First-principles data

r²SCAN gives ordered BaMg0.5Zn1.5Pt2 (P-4m2) a width of hyperbolic range of 0.00 eV and a mean interband ε2 from 800 to 2500 nm of 35.
r²SCAN gives Ga4Cu2PdBa (R-3m) a width of hyperbolic range of 0.15 eV and a mean interband ε2 from 800 to 2500 nm of 28.
r²SCAN predicts that YRh5As2 (Immm) has a width of hyperbolic range of 0.00 eV and a mean interband ε2 from 800 to 2500 nm of 38.
r²SCAN gives Cu2Ni12Si7 (P-6) a width of hyperbolic range of 0.00 eV and a mean interband ε2 from 800 to 2500 nm of 29.
r²SCAN predicts that Ca2MgGaN (P4/mmm) has a width of hyperbolic range of 0.26 eV and a mean interband ε2 from 800 to 2500 nm of 16.
r²SCAN gives Ir3AuZn4 (I4/mmm) a width of hyperbolic range of 0.00 eV and a mean interband ε2 from 800 to 2500 nm of 29.
r²SCAN gives Sc8PSe3S4 (R-3m) a width of hyperbolic range of 0.00 eV and a mean interband ε2 from 800 to 2500 nm of 23.
r²SCAN gives AgYCa2 (P4mm) a width of hyperbolic range of 0.00 eV and a mean interband ε2 from 800 to 2500 nm of 37.
r2SCAN+rVV10 gives NaCuScTe3 (P21/m) a width of hyperbolic range of 0.96 eV and a mean interband ε2 from 800 to 2500 nm of 5.7.
r²SCAN gives Hf4AgS8 (R-3m) a width of hyperbolic range of 0.53 eV and a mean interband ε2 from 800 to 2500 nm of 0.17.
r²SCAN predicts that Ga2Mg3Ca2 (C2/m) has a width of hyperbolic range of 0.00 eV and a mean interband ε2 from 800 to 2500 nm of 39.
r²SCAN gives Sn5Ga2Y4 (P2/m) a width of hyperbolic range of 0.00 eV and a mean interband ε2 from 800 to 2500 nm of 33.